Simulation summary

hexagonal FeAsO4 (P6_422, no. 181) by r2SCAN+U => mh (∥ ab) 4.1 m_e, c-axis hole effective mass 6.2 m_e
trigonal Cs3Ca2HgF9 (P-3m1, no. 164) by r2SCAN => mh (∥ ab) 14 m_e, c-axis hole effective mass 18 m_e
monoclinic AgTeAt (C2/m, no. 12) by r2SCAN+rVV10 => mh* (∥ b) 0.72 m_e, m* of holes at 19° from the normal to (100) 0.81 m_e, hole effective mass at 19° from the c axis 2.3 m_e
Rb6Te2O9 (C2/c) by r2SCAN => valence-band hole effective mass at an angle of 12° to the reciprocal axis c* 14 m_e, mh* (∥ b) 39 m_e
monoclinic Tl2Ag2USe4 (C2/m, no. 12) by r2SCAN+rVV10 => mh* (∥ b) 2.9 m_e, m* of holes at 6° from the normal to (100) 4.5 m_e, hole effective mass at 6° from the c axis 7.9 m_e
monoclinic Sr3B2S6 (C2/c, no. 15) by r2SCAN => hole effective mass at 29° from the c axis 0.76 m_e, mh* (∥ b) 1.2 m_e
orthorhombic Ag5SbSe4 (Cmc2_1, no. 36) by r2SCAN => hole effective mass along the a axis 0.45 m_e, c-axis hole effective mass 0.98 m_e, mh* (∥ b) 1.3 m_e
ThP2S6 (P42/m) by r2SCAN+rVV10 => mh (∥ ab) 2.3 m_e, c-axis hole effective mass 6.3 m_e
monoclinic BaGd2Cl8 (C2/m, no. 12) by r2SCAN+rVV10 => mh* at 17° from [10−1] 1.3 m_e, mh* (∥ b) 6.4 m_e, mh* at 9° from [101] 9.9 m_e
K2Pd3Se4 (Fddd) by r2SCAN+rVV10 => hole effective mass along the a axis 1.1 m_e, mh* (∥ b) 1.6 m_e, c-axis hole effective mass 6.5 m_e
orthorhombic Sr3PuN4 (Fmm2, no. 42) by r2SCAN => c-axis hole effective mass 0.61 m_e, hole effective mass along the a axis 2.2 m_e, mh* (∥ b) 7.4 m_e
rhombohedral Rb2HgNpCl6 (R-3, no. 148) by r2SCAN+rVV10 => mh (∥ ab) 1.5 m_e, c-axis hole effective mass 3.9 m_e
anglesite (PbSO4) (Pnma) by r2SCAN => hole effective mass along the a axis 1.2 m_e, c-axis hole effective mass 1.3 m_e, mh* (∥ b) 5.7 m_e
orthorhombic Fr4AtBr3 (Cmmm, no. 65) by r2SCAN+rVV10 => c-axis hole effective mass 1.4 m_e, hole effective mass along the a axis 10 m_e
triclinic C14H10N2O4S (P-1, no. 2) by r2SCAN+rVV10 => hole effective mass along the a axis 2.1 m_e, hole effective mass at 24° from the normal to the ac plane 32 m_e
Na2TcI6 (R-3) by r2SCAN+rVV10 => mh (∥ ab) 1.8 m_e, c-axis hole effective mass 0.51 m_e
monoclinic Al2O3 (P2/c, no. 13) by r2SCAN => hole effective mass along the a axis 1.7 m_e, mh* (∥ b) 1.7 m_e
monoclinic Rb3CoRh2S6 (C2/m, no. 12) by r2SCAN => mh* (∥ b) 1.2 m_e, hole effective mass along the a axis 1.3 m_e, hole effective mass perpendicular to the ab plane 2.5 m_e
GaSnCl3 (R-3) by r2SCAN+rVV10 => mh (∥ ab) 4.6 m_e, c-axis hole effective mass 4.5 m_e
RbGd(SeO4)2 (C2/m) by r2SCAN => mh* (∥ b) 5.5 m_e, mh* at 7° from [10−1] 5.8 m_e, mh* at 4° from [101] 22 m_e
monoclinic Mg4NF5 (C2/m, no. 12) by r2SCAN => mh* (∥ b) 0.38 m_e
orthorhombic Cd2GeO4 (Fddd, no. 70) by r2SCAN => hole effective mass along the a axis 2.0 m_e, c-axis hole effective mass 3.0 m_e, mh* (∥ b) 8.2 m_e
Na4Sm3BiSe8 (R-3m) by r2SCAN+rVV10 => mh (∥ ab) 0.89 m_e, c-axis hole effective mass 2.1 m_e
monoclinic Cs2Li2NpSe4 (C2/m, no. 12) by r2SCAN+rVV10 => mh* (∥ b) 1.9 m_e, m* of holes at 6° from the a-axis 3.4 m_e, valence-band hole effective mass at an angle of 6° to the reciprocal axis c* 22 m_e
monoclinic C6H2CdN2O4 (P2_1/c, no. 14) by r2SCAN+rVV10 => mh* (∥ b) 7.7 m_e, m* of holes at 18° from the a-axis 10 m_e, valence-band hole effective mass at an angle of 18° to the reciprocal axis c* 23 m_e
monoclinic Ga4NbO8 (C2/m, no. 12) by r2SCAN => mh* (∥ b) 0.29 m_e
orthorhombic RbTl2MgF5 (Immm, no. 71) by r2SCAN => hole effective mass along the a axis 3.2 m_e, c-axis hole effective mass 3.5 m_e, mh* (∥ b) 10 m_e
monoclinic RbCoScCl6 (C2, no. 5) by r2SCAN+U+rVV10 => mh* (∥ b) 4.3 m_e, hole effective mass along the a axis 6.3 m_e, c-axis hole effective mass 38 m_e
orthorhombic LiTiO(PO4) (Pnma, no. 62) by r2SCAN => mh* (∥ b) 1.6 m_e, c-axis hole effective mass 3.9 m_e, hole effective mass along the a axis 6.0 m_e
orthorhombic NaMnIn2Cl5 (Cmc2_1, no. 36) by r2SCAN+U+rVV10 => hole effective mass along the a axis 1.2 m_e, c-axis hole effective mass 1.3 m_e, mh* (∥ b) 6.5 m_e
trigonal Y3SeBr7 (P3m1, no. 156) by r2SCAN+rVV10 => mh (∥ ab) 12 m_e, c-axis hole effective mass 1.4 m_e
rhombohedral K3AsO3S (R3c, no. 161) by r2SCAN => mh (∥ ab) 38 m_e, c-axis hole effective mass 13 m_e